We ran DFT-PBEsol on Cu substituting for Al at the Σ5 (310)[001] symmetric tilt grain boundary in θ-CuAl2 (one antisite atom per 0.91 nm²) (remark: not checked against measurements) and found that its impurity segregation energy at the most favourable site with respect to a substitutional lattice site in bulk CuAl2 (negative = exothermic) is -0.57 eV.